First-principles data

crystal, case, theory, remark, "integrated IR absorption intensity per cell, polarised along the surface normal [km/mol]"
alpha-cristobalite SiO2 (101) surface carrying 4.9 × 10¹⁴ single silanols/cm², "band of the O-H stretch of OH bonded to Zr (the 2nd highest in wavenumber of 3 such; one mode per cell) at the reacting site before the step Zr-O-H* + Hf(NMe2)4 → Zr-O-Hf(NMe2)3* + HNMe2 (earlier: ZrCl4 binds at O-H and loses Cl as HCl, then H2O replaces the grafted group's Cl with OH, releasing HCl (three times)), in-plane cell area of 1.6 nm²", r²SCAN+rVV10, not checked against measurements, 0.3